Computed values

r²SCAN+rVV10 gives HgZnSe2 (Pna21) a rms displacement along one axis at 298 K (Hg) of 0.177 Å, a rms displacement along one axis at 298 K (Zn) of 0.132 Å and a rms displacement along one axis at 298 K (Se) of 0.124 Å.
DFT-r2SCAN predicts that BaZnAsF (P4/nmm) has a rms displacement along one axis at 298 K (Ba) of 0.095 Å, a rms displacement along one axis at 298 K (Zn) of 0.110 Å, a rms displacement along one axis at 298 K (As) of 0.094 Å and a rms displacement along one axis at 298 K (F) of 0.110 Å.
r²SCAN+rVV10 gives antifluorite K2Te a rms displacement along one axis at 298 K (K) of 0.172 Å and a rms displacement along one axis at 298 K (Te) of 0.152 Å.
r²SCAN+U gives spinel MgFe2O4 a rms displacement along one axis at 298 K (Mg) of 0.071 Å, a rms displacement along one axis at 298 K (Fe) of 0.067 Å and a rms displacement along one axis at 298 K (O) of 0.071 Å.
DFT-r2SCAN predicts that MgSbF6 (R-3) has a rms displacement along one axis at 298 K (Mg) of 0.095 Å, a rms displacement along one axis at 298 K (Sb) of 0.090 Å and a rms displacement along one axis at 298 K (F) of 0.137 Å.
r²SCAN+rVV10 gives Rb2ZrAs2S6 (P-3) a rms displacement along one axis at 298 K (Rb) of 0.166 Å, a rms displacement along one axis at 298 K (Zr) of 0.109 Å, a rms displacement along one axis at 298 K (As) of 0.120 Å and a rms displacement along one axis at 298 K (S) of 0.142 Å.
DFT-r2SCAN gives NaTiO(AsO4) (P21/c) a rms displacement along one axis at 298 K (Na) of 0.133 Å, a rms displacement along one axis at 298 K (Ti) of 0.071 Å, a rms displacement along one axis at 298 K (As) of 0.066 Å and a rms displacement along one axis at 298 K (O) of 0.092 Å.
r²SCAN+rVV10 gives Cd2Sn2As3P (C2) a rms displacement along one axis at 298 K (Cd) of 0.133 Å, a rms displacement along one axis at 298 K (Sn) of 0.105 Å, a rms displacement along one axis at 298 K (As) of 0.109 Å and a rms displacement along one axis at 298 K (P) of 0.107 Å.
r²SCAN+rVV10 predicts that CuHg2GaTe4 (I-42m) has a rms displacement along one axis at 298 K (Cu) of 0.144 Å, a rms displacement along one axis at 298 K (Hg) of 0.169 Å, a rms displacement along one axis at 298 K (Ga) of 0.123 Å and a rms displacement along one axis at 298 K (Te) of 0.123 Å.
r²SCAN+U predicts that Ni5(SeO3)4Br2 (P-1) has a rms displacement along one axis at 298 K (Ni) of 0.089 Å, a rms displacement along one axis at 298 K (Se) of 0.082 Å, a rms displacement along one axis at 298 K (Br) of 0.128 Å and a rms displacement along one axis at 298 K (O) of 0.098 Å.
DFT-r2SCAN gives SrSnIrO6 (P-31c) a rms displacement along one axis at 298 K (Sr) of 0.091 Å, a rms displacement along one axis at 298 K (Sn) of 0.076 Å, a rms displacement along one axis at 298 K (Ir) of 0.070 Å and a rms displacement along one axis at 298 K (O) of 0.094 Å.
DFT-r2SCAN predicts that TbMgNi (Cmcm) has a rms displacement along one axis at 298 K (Tb) of 0.093 Å, a rms displacement along one axis at 298 K (Mg) of 0.122 Å and a rms displacement along one axis at 298 K (Ni) of 0.106 Å.
r²SCAN+rVV10 gives KTbGeS4 (P21) a rms displacement along one axis at 298 K (K) of 0.163 Å, a rms displacement along one axis at 298 K (Tb) of 0.102 Å, a rms displacement along one axis at 298 K (Ge) of 0.101 Å and a rms displacement along one axis at 298 K (S) of 0.115 Å.
r²SCAN+rVV10 gives tetragonal CsAuBr3 perovskite (I4/mmm) a rms displacement along one axis at 298 K (Cs) of 0.188 Å, a rms displacement along one axis at 298 K (Au) of 0.127 Å and a rms displacement along one axis at 298 K (Br) of 0.168 Å.
r²SCAN+U predicts that Ca3Mg2Fe(CO3)6 (P-1) has a rms displacement along one axis at 298 K (Ca) of 0.091 Å, a rms displacement along one axis at 298 K (Mg) of 0.083 Å, a rms displacement along one axis at 298 K (Fe) of 0.082 Å, a rms displacement along one axis at 298 K (C) of 0.082 Å and a rms displacement along one axis at 298 K (O) of 0.101 Å.
DFT-r2SCAN gives Ca2HfS4 (Cmmm) a rms displacement along one axis at 298 K (Ca) of 0.097 Å, a rms displacement along one axis at 298 K (Hf) of 0.088 Å and a rms displacement along one axis at 298 K (S) of 0.089 Å.
DFT-r2SCAN predicts that Rb2RhF6 (P-3m1) has a rms displacement along one axis at 298 K (Rb) of 0.139 Å, a rms displacement along one axis at 298 K (Rh) of 0.111 Å and a rms displacement along one axis at 298 K (F) of 0.151 Å.
DFT-r2SCAN gives CuCrSnS4 (Imma) a rms displacement along one axis at 298 K (Cu) of 0.105 Å, a rms displacement along one axis at 298 K (Cr) of 0.074 Å, a rms displacement along one axis at 298 K (Sn) of 0.082 Å and a rms displacement along one axis at 298 K (S) of 0.079 Å.
DFT-r2SCAN gives YZrN2 (R-3m) a rms displacement along one axis at 298 K (Y) of 0.054 Å, a rms displacement along one axis at 298 K (Zr) of 0.055 Å and a rms displacement along one axis at 298 K (N) of 0.064 Å.
DFT-r2SCAN gives Ti3NbN4 (Pm-3m) a rms displacement along one axis at 298 K (Ti) of 0.064 Å, a rms displacement along one axis at 298 K (Nb) of 0.059 Å and a rms displacement along one axis at 298 K (N) of 0.059 Å.
DFT-r2SCAN predicts that grandidierite (MgAl3SiO6(BO3)) has a rms displacement along one axis at 298 K (Mg) of 0.069 Å, a rms displacement along one axis at 298 K (Al) of 0.059 Å, a rms displacement along one axis at 298 K (Si) of 0.056 Å, a rms displacement along one axis at 298 K (B) of 0.065 Å and a rms displacement along one axis at 298 K (O) of 0.072 Å.
r²SCAN+U+rVV10 gives Cs2CoCl4 (Pnma) a rms displacement along one axis at 298 K (Cs) of 0.182 Å, a rms displacement along one axis at 298 K (Co) of 0.146 Å and a rms displacement along one axis at 298 K (Cl) of 0.195 Å.
DFT-r2SCAN gives ZnCrO4 (Cmcm) a rms displacement along one axis at 298 K (Zn) of 0.087 Å, a rms displacement along one axis at 298 K (Cr) of 0.073 Å and a rms displacement along one axis at 298 K (O) of 0.096 Å.
DFT-r2SCAN predicts that SrRhF6 (P-1) has a rms displacement along one axis at 298 K (Sr) of 0.109 Å, a rms displacement along one axis at 298 K (Rh) of 0.084 Å and a rms displacement along one axis at 298 K (F) of 0.119 Å.
r²SCAN+U gives KTl2UI6 (R3) a rms displacement along one axis at 298 K (K) of 0.239 Å, a rms displacement along one axis at 298 K (Tl) of 0.251 Å, a rms displacement along one axis at 298 K (U) of 0.191 Å and a rms displacement along one axis at 298 K (I) of 0.257 Å.
r²SCAN+rVV10 predicts that Ba2CuO2Br (R-3m) has a rms displacement along one axis at 298 K (Ba) of 0.112 Å, a rms displacement along one axis at 298 K (Cu) of 0.120 Å, a rms displacement along one axis at 298 K (O) of 0.123 Å and a rms displacement along one axis at 298 K (Br) of 0.131 Å.
DFT-r2SCAN predicts that hexagonal ZrO has a rms displacement along one axis at 298 K (Zr) of 0.050 Å and a rms displacement along one axis at 298 K (O) of 0.064 Å.
r²SCAN+rVV10 gives Sr2Ca2As2O (I4/mmm) a rms displacement along one axis at 298 K (Sr) of 0.098 Å, a rms displacement along one axis at 298 K (Ca) of 0.091 Å, a rms displacement along one axis at 298 K (As) of 0.087 Å and a rms displacement along one axis at 298 K (O) of 0.091 Å.
r²SCAN+U gives PbFeGe3O7(OH)2·H2O (P21/m) a rms displacement along one axis at 298 K (Pb) of 0.102 Å, a rms displacement along one axis at 298 K (Fe) of 0.080 Å, a rms displacement along one axis at 298 K (Ge) of 0.068 Å, a rms displacement along one axis at 298 K (O) of 0.095 Å and a rms displacement along one axis at 298 K (H) of 0.165 Å.
DFT-r2SCAN predicts that D022 VPt3 (I4/mmm) has a rms displacement along one axis at 298 K (V) of 0.068 Å and a rms displacement along one axis at 298 K (Pt) of 0.062 Å.
DFT-r2SCAN predicts that HgZnS2 (P-4m2) has a rms displacement along one axis at 298 K (Hg) of 0.156 Å, a rms displacement along one axis at 298 K (Zn) of 0.118 Å and a rms displacement along one axis at 298 K (S) of 0.109 Å.
r²SCAN+rVV10 gives fluorite-type SrCl2 a rms displacement along one axis at 298 K (Sr) of 0.115 Å and a rms displacement along one axis at 298 K (Cl) of 0.124 Å.